First-principles data

Bi4As3 in R-3m, neutral vacant Bi site (6-fold site), 28-atom cell / r2SCAN+D4+SOC / N(E) within ~0.4 eV of EF 0.438 states/eV per atom
Pd12Sc3Mg in P4/mmm, neutral vacant Pd site (site 3 of 5), 32-atom cell / PBEsol / N(E) within ~0.4 eV of EF 0.737 states/eV per atom
BaZn2 in Imma, Sr substituting for Ba, 1 in 8 / r2SCAN+SOC / N(E) within ~0.4 eV of EF 0.627 states/eV per atom
Al2Ta4CN in P-3m1, neutral N self-interstitial, 32-atom cell / AM05 / N(E) within ~0.4 eV of EF 0.298 states/eV per atom